DFT results

- InGeGaTe3 [P3m1], neutral Te vacancy (next to 3 Ga and 3 Ge), 24-atom cell: HSE06 electronic density of states near the Fermi level (within about 0.4 eV) 0.330 states/eV per atom
- Hf$_2$Si [I4/mcm, #140], Co incorporated on the Hf sublattice, substitution level 1/16: r²SCAN+rVV10 electronic density of states near the Fermi level (within about 0.4 eV) 0.504 states/eV per atom, spin polarization around the Fermi energy 3.94 %, net spin magnetic moment per cell 2.491 Bohr magnetons, max. atomic spin moment m$_s$ 1.824 Bohr magnetons
- CuGa$_2$AsSe$_2$(010) slab [Cmc2$_1$, #36], 3.4 Å slab: PBEsol calculated VBM–CBM gap 1.42 eV
- Pb$_2$Sn$_2$S$_3$Se(110) slab [P4mm, #99], 14.7 Å slab: HSE06 surface formation energy 0.13 J/m^2
- RhPt$_5$ [P4/mmm, #123], Pd incorporated on the Pt sublattice (site 3 of 3), substitution level 1/45: HSE06 electronic density of states near the Fermi level (within about 0.4 eV) 1.091 states/eV per atom
- KNa$_2$PO$_3$S [Cm, #8], neutral missing K atom, 32 atoms/cell: r²SCAN+rVV10 net spin magnetic moment per cell 1 Bohr magnetons, max. atomic spin moment m$_s$ 0.141 Bohr magnetons
- Au$_5$Ag$_6$Ga [Immm, #71]: r²SCAN+SOC electronic density of states near the Fermi level (within about 0.4 eV) 0.266 states/eV per atom
- YSc$_2$Ni$_3$(110) slab [P4/mmm, #123], 6.8 Å slab: LDA (remark: doubtful: it includes the strain energy of another functional's geometry) surface formation energy 1.50 J/m^2
- TlSe-type InGaTe$_2$ [I4/mcm, #140], Si incorporated on the In sublattice, substitution level 1/8: SevenNet-l3i5 (machine-learned potential) (remark: doubtful: the cell's symmetry or starting geometry may have kept it from a lower structure) substitution energy E$_{sub}$ 2.24 eV
- Cu$_3$SbSe$_4$ [I$\bar{4}$2m, #121]: HSEsol electronic density of states near the Fermi level (within about 0.4 eV) 0.052 states/eV per atom
- Ti$_5$In$_4$(110) slab [I4/mmm, #139], 21.4 Å slab: mBEEF calculated VBM–CBM gap 0.00 eV
- CaHOAt [C2/m], (010) surface, 8.3 Å film: HSE06 separation of the film's two opposite outermost atomic planes 7.094 Å, shortest interatomic distance d$_{min}$ 0.958 Å
- Rb2K2CdP2 [R-3m], Sr substituting for Rb, 1 in 8: HSE06 (remark: doubtful: the cells may be in different spin or electronic states, so their differences needn't come from the stated change) calculated largest gap near E$_F$ 0.822 eV
- Nb$_5$Se$_4$ [I4/m, #87], Ru incorporated on the Nb sublattice (7-fold site), substitution level 1/15: r²SCAN a-axis lattice constant 9.886 Å, unit-cell parameter c 3.473 Å, ⟨d⟩ from the doped site to its 7 NNs 2.683 Å, lattice volume change on a per-atom basis -0.487 %
- V$_4$Rh$_4$Co(001) slab [I4/mmm, #139], 5.5 Å slab: r²SCAN+rVV10 net spin moment 0.72 μB/atom
- La$_4$Ni$_3$CO$_7$ [C2, #5], pair in the middle configuration: PBEsol (remark: doubtful: the reference from which the result counts may be unsound) E$_{int}$ of the pair (< 0 for attraction) -0.501 eV
- CdHg$_2$Zn$_2$Se$_5$(100) slab [I$\bar{4}$m2, #119], 8.3 Å slab: HSE06 ionization potential 5.95 eV
- Sc2ZrPd3 [P4/mmm], neutral B interstitial, 24-atom cell: HSE06 electronic density of states near the Fermi level (within about 0.4 eV) 0.536 states/eV per atom
- Mg$_3$Pb$_5$S$_8$ [Amm2, #38], neutral missing Pb atom (site 2 of 4), 32-atom supercell, referenced to the pure elements: r²SCAN (remark: doubtful) defect formation enthalpy ΔH$_f$ 2.11 eV
- Ca5Ag2Al [Fmmm], neutral Al vacancy, 32-atom cell: HSE06 electronic density of states near the Fermi level (within about 0.4 eV) 0.566 states/eV per atom
- Na [Im-3m]: PBEsol a-axis lattice constant 4.171 Å, density 1.052 g/cc, mean nearest-neighbour (NN) spacing 3.612 Å, average distance from Na to its 8 nearest neighbors 3.612 Å; vs measured: a = 4.291 Å (cI2), density 970 kg/m³, or 0.97 g/cm³ (at STP)
- Bi$_5$Sb$_7$(010) slab [Cm, #8], 13.2 Å slab: HSE06 (remark: doubtful: it includes the strain energy of another functional's geometry) surface formation energy 0.44 J/m^2
- Au2GaSn2 [Cmc21], (010) surface, 13.0 Å film: r²SCAN+SOC electronic density of states near the Fermi level (within about 0.2 eV) 0.300 states/eV per atom
- TiAgCuAl(110) slab [P4mm, #99], 8.0 Å slab: PBEsol electronic density of states near the Fermi level (within about 0.2 eV) 0.881 states/eV per atom